hybrid DFT (HSE06) predicts that a lanthanum–niobium defect pair (La_Zr–Nb_Zr) in baddeleyite (ZrO2) (charge state -1, total spin 1/2, approximate point group C1) has a total spin population on the La atoms of 0.00 electrons, a total spin population on the Nb atoms of 0.75 electrons, a total spin population on the O atoms of 0.20 electrons and a total spin population on the Zr atoms of 0.05 electrons.